1. CuLa3Mg3Ni2 (P-62m, hexagonal), (21-31) surface, treated as non-magnetic: r²SCAN surface energy γ 0.99 J m⁻²
2. Ag2Ge2O7 (C2/c, monoclinic): r²SCAN modulus of elasticity in shear 23 GPa, elastic modulus (E) 61 GPa
3. BiCaO6Re (P-421m, tetragonal): r²SCAN net spin moment 0.00 μB per atom
4. As3Ge5Pt8Se8 (P1, triclinic), (001) surface: the study of adsorption in HSE06 (starting from r²SCAN's structures) (remark: on one of two sides that nearly tie) H adsorption energy (HSE06) -0.29 eV, S adsorption energy (HSE06) 0.93 eV, hydrogen adsorption energy minus sulfur adsorption energy with the HSE06 hybrid functional -1.22 eV
5. Sr2ScSbO6 (P21/c): r²SCAN E_f -2.96 eV atom⁻¹
6. Ag16Ge8Hg7PdS32 (P1, triclinic): r²SCANh average volume per atom 22.8 A^3/atom
7. MgO14Rb3Rh3Sn3 (P1, triclinic): r²SCAN average volume per atom 16.4 A^3/atom
8. Mg3Be8Al6Si2N16 (P-3m1): HSE minimum vertical separation between the two lowest conduction bands near the CBM (HSE06, up to 5 eV) 0.14 eV
9. NaAgAu2Ti2O6 (Cmcm): r²SCAN modulus of elasticity in shear 45 GPa, elastic modulus (E) 121 GPa
10. Ba2CuO3 (Immm), neutral O vacancy, O-rich: r²SCAN+rVV10 E_f 2.47 eV
11. C2Ti2Zr (R-3m, rhombohedral): r²SCAN mass density 5.21 g/cm³, energy above the convex hull of competing phases 96 meV per atom, cohesive energy per atom 6.86 eV atom⁻¹, D(E_F) 0.58 per eV per atom
12. CuIn3Na4S12Sc2Zr (P21/m, monoclinic), (001) surface: the study of adsorption in HSE06 (starting from r²SCAN+rVV10's structures) ΔE_ads(CO) at the HSE06 level -0.76 eV
13. BaS2Sn (P21/c, monoclinic): HSE06+D3 calculated bandgap energy 2.18 eV [experimental value: band gap 2.4 eV (monoclinic)]
14. HfIn2O3 (Pnma, orthorhombic): r²SCAN+rVV10 (remark: with most of the surface rearranged) Wulff-averaged surface energy 0.45 J m⁻², Wulff area fraction of the main facet family 67 %, flatness of the equilibrium crystal habit 1.22, elongation of the Wulff shape 1.45, particle sphericity from the Wulff construction 0.85, energy of formation of a 5 nm nanocrystal -2.105 eV atom⁻¹
15. CuO5Ti2 (C2/m, monoclinic): r²SCAN+U largest atom-resolved magnetic moment 0.67 μB, volume magnetization μ_0M 0.00 T, energy advantage of parallel spin alignment over the best alternative arrangement -8.5 meV per magnetic atom
16. Ti6NbV7S26 (P-3): r²SCAN mass density 3.41 g/cm³, cohesive energy per atom 4.88 eV atom⁻¹, D(E_F) 0.359 per eV per atom
17. Rh2Sb2SnZr (P-4m2, tetragonal), (001) surface: r²SCAN (remark: on (001), next to Rh) dissociation barrier of adsorbed H2 (r2SCAN) 0.26 eV, E_ads(dissociated H2, adjacent fragments, r2SCAN) -0.21 eV, E_TS(H2 dissociation, r²SCAN) -0.20 eV
18. BiF7OTe (Cc, monoclinic): r²SCAN+rVV10 self-trapping energy E_ST for electrons 1.56 eV, depth of the electron polaron state below the conduction band minimum 3.29 eV, energy gain from electron self-localization on a metal or metalloid atom 1.56 eV
19. ordered Sc0.25Ga0.25Al0.5N (Cmc21, orthorhombic): HSE calculated bandgap energy 4.69 eV
20. Zn8(NH2)3(OH)2F11 (P1): r²SCAN single-particle level of the hole polaron measured from the VBM 2.17 eV, self-trapping energy for holes 0.97 eV
21. BiCu15MgZn8Ge7S32 (P-4): r²SCANh calculated bandgap energy 1.34 eV
22. Rh3SbTe2 (P63/mmc, hexagonal), (10-11) surface: r²SCAN+rVV10 surface energy γ 0.96 J m⁻²
23. B3O6Y (P-1, triclinic): r²SCAN+rVV10 mass density 3.57 g/cm³, cohesive energy per atom 6.96 eV atom⁻¹
24. AlF4H2NaYb (P321, trigonal): r²SCAN calculated bandgap energy 0.38 eV